First-principles data

When a P–La defect pair (PSi–LaHf) in zircon-type HfSiO4 (charge -2, C1 symmetry) is calculated with HSE06 at r²SCAN's lattice, the ⟨d(P–O)⟩ over 3 O neighbors of the defect P is 1.563 Å.